Computed values

Formula  System  Theory  Remark  Result
bare Cu(111)  reaction Cu(dmap)2 → Cu(dmap)* + dmap* (Cu(dmap)2 = bis(1-dimethylamino-2-propoxo)copper), 1.48 nm² cell, gas at 10 Pa  transition-state theory on r2SCAN+rVV10  this method missed its lab check on sticking probabilities; a higher saddle may lie on the way; a lower, reacted state exists; the product can fall back, so it assumes a further step that takes 1 s  log10(r_net / s⁻¹) per site at 150 °C, competing reactions neglected 4.1; log10(r_net / s⁻¹) per site at 250 °C, competing reactions neglected 3.6; log10(r_net / s⁻¹) per site at 350 °C, competing reactions neglected 3.0; log10(r_net / s⁻¹) per site at 450 °C, competing reactions neglected 2.5
non-crystalline Al2O3 with 7.2 surface OH groups per square nanometer  reaction [C7H5O2]* + MoCl5 → Cl* + [C7H5O2]MoCl4* at a full inhibitor layer of benzoic acid (bound by PhCOOH + OH* → C7H5O2* + H2O; 4.5 per nm²), 1.11 nm² surface unit cell, gas-phase pressure of 10 Pa  transition-state theory on optB88-vdW//r2SCAN+rVV10  not checked against measurements; from a constrained structure, not a true saddle; one patch of a glass that a learned potential made; the final products' energy is unknown; the slab has a lower form; with estimated vibrations  log10(r_net / s⁻¹) per site at 250 °C, competing reactions neglected -34.5; log10(r_net / s⁻¹) per site at 400 °C, competing reactions neglected -27.3; log10(r_net / s⁻¹) per site at 550 °C, competing reactions neglected -22.8
Ru (0001), bare  reaction [C4H6O2]H* + RuO4 → [C4H6O2]ORuO2(OH)* at a full inhibitor layer of butanoic acid (bound by nPrCOOH → C4H7O2* + ½ H2; 6.3 per nm²), less one molecule per cell,, 1.57 nm² periodic slab model  r2SCAN+rVV10  an unconfirmed saddle  Bader atomic charge of the C atom taking part in the reaction, at the transition state -0.07 e; Bader atomic charge of the H atom taking part in the reaction, at the transition state 0.47 e
TiN (100), bare  reaction ZrCp(NMe2)3 → Zr(C5H5)(NMe2)2* + NMe2* (ZrCp(NMe2)3 = (cyclopentadienyl)tris(dimethylamido)zirconium) at a full inhibitor layer of aniline (bound by aniline → C6H6N* + ½ H2; 4.5 per nm²), less one molecule per cell,, 1.78 nm² periodic slab model  r2SCAN+rVV10  not checked against measurements  transition-state level, with the zero of energy at the separated reactants 0.96 eV; activation barrier relative to the adsorbed state 1.74 eV; ETS(inhibited) − ETS(uninhibited), each at its best site 2.61 eV; ΔE, separated reactants → adsorbed products -0.58 eV
amorphous Si3N4 film surface with NH2 and NH site densities of 4.3 and 4.3 nm⁻², respectively  reaction N-H* + Hf(NMe2)4 → N-Hf(NMe2)3* + HNMe2 (Hf(NMe2)4 = tetrakis(dimethylamido)hafnium) at a full inhibitor layer of pinacolborane (bound by HBpin + H* → BC6H12O2* + H2; 1.7 per nm²), 1.16 nm² surface unit cell, gas-phase pressure of 10 Pa  transition-state theory on ωB97M-V//r2SCAN+rVV10  not checked against measurements; its edge-sharing tetrahedra may be unusually reactive; one patch of a glass that a learned potential made; the slab has a lower form; with estimated vibrations  Arrhenius Ea of the reaction from the adsorbed state at 250 °C 1.23 eV; log10 of the rate constant from the adsorbed state in s⁻¹ at 250 °C -4.9; log10 of the back-reaction rate constant in s⁻¹ at 250 °C 10.1; log10 γ (γ = reaction probability per collision) at 250 °C -15.6
AlN(0001), with NH2 on three in four of the top Al atoms and NH3 on the rest, carrying the product of Mo(MeCp)(CO)2(NO) → Mo(MeCp)(CO)(NO)* + CO  reaction Mo(MeCp)(CO)(NO)* + H2 → Mo(MeCp)(CO)(NO)(H2) (which leaves the surface), 1.00 nm² surface unit cell, gas-phase pressure of 10 Pa  transition-state theory on optB88-vdW//r2SCAN+rVV10  not checked against measurements; the polar slab has an unscreened field  log10(r_net / s⁻¹) per site at 150 °C, competing reactions neglected -5.9; log10(r_net / s⁻¹) per site at 250 °C, competing reactions neglected -4.0; log10(r_net / s⁻¹) per site at 350 °C, competing reactions neglected -2.8; log10(r_net / s⁻¹) per site at 450 °C, competing reactions neglected -1.9
non-crystalline HfO2 with 6.7 surface OH groups per square nanometer  reaction C2H5* + H2O → C2H6O + H* at a full inhibitor layer of iodoethane (bound by EtI → C2H5* + I*; 1.7 per nm²), 1.19 nm² periodic slab model  r2SCAN+rVV10  one patch of a glass that a learned potential made  Bader atomic charge of the C atom taking part in the reaction, at the transition state 0.21 e
amorphous InGaZnO4 with 6.9 OH per nm²  bis(cyclopentadienyl)ruthenium adsorbed, 1.16 nm² cell  HSE06-D3(BJ)//r2SCAN+rVV10  not checked against measurements; one patch of a glass that a learned potential made; the slab has a lower form  molecular ΔE_ads (negative for binding) -1.09 eV
disordered RuO2 layer on Ru(0001), with 3.8 OH per nm² (a model of ruthenium's native oxide)  reaction CoCp2 → C10H9Co* + H* (by C-H scission, and then H2O leaves to the gas, taking the surface's OH with it; CoCp2 = bis(cyclopentadienyl)cobalt), 1.57 nm² cell, gas at 10 Pa  transition-state theory on rev-vdW-DF2//r2SCAN+rVV10  this method missed its lab check on sticking probabilities; crowded by its periodic images; its electronic state is in doubt; one patch of a glass that a learned potential made; the adsorbed molecule is an ion  Arrhenius Ea of the reaction from the adsorbed state at 250 °C 1.24 eV; log10 of the rate constant from the adsorbed state in s⁻¹ at 250 °C 0.2
bare W(110)  reaction AlMe2(OiPr) → AlMe(OiPr)* + Me* (AlMe2(OiPr) = isopropoxodimethylaluminium) at a full inhibitor layer of aniline (bound by aniline → C6H6N* + ½ H2; 2.7 per nm²), 1.48 nm² cell  r2SCAN+rVV10  an unconfirmed saddle; the inhibitors move aside, over an unknown barrier  d(Al–C) of the reacting pair at the TS 2.15 Å; d(Al–W) of the reacting pair at the TS 3.16 Å; d(C–W) of the reacting pair at the TS 2.92 Å
NiAl (110), bare  reaction Ru(EtCp)2 → C14H17Ru* + H* (by C-H scission; Ru(EtCp)2 = bis(ethylcyclopentadienyl)ruthenium) at a full inhibitor layer of butanethiol (bound by BuSH → C4H9S* + ½ H2; 6.5 per nm²), less one molecule per cell,, 0.92 nm² surface unit cell, gas-phase pressure of 10 Pa  transition-state theory on rev-vdW-DF2//r2SCAN+rVV10  not checked against measurements; a higher saddle may lie on the way; a lower path may exist; the reference layer relaxed to a lower form; with estimated vibrations  Arrhenius Ea of the reaction from the adsorbed state at 250 °C 3.88 eV; log10 of the rate constant from the adsorbed state in s⁻¹ at 250 °C -23.4; log10 of the back-reaction rate constant in s⁻¹ at 250 °C 3.9; log10 γ (γ = reaction probability per collision) at 250 °C -35.9
methylated a-SiO2 (SiOCH model) with 2.8 Si-CH3 and 1.4 OH per nm²  reaction O-H* + AlHMe2 → O-AlHMe* + CH4 (AlHMe2 = hydridodimethylaluminium) at a full inhibitor layer of (dimethylamino)trimethylsilane (bound by SiMe3(NMe2) + H* → SiC3H9* + C2H7N; 0.7 per nm²), 1.45 nm² surface unit cell, gas-phase pressure of 10 Pa  transition-state theory on rev-vdW-DF2//r2SCAN+rVV10  not checked against measurements; one patch of a glass that a learned potential made; the slab may have a lower form; with estimated vibrations  log10 of the rate constant from the adsorbed state in s⁻¹ at 250 °C -0.4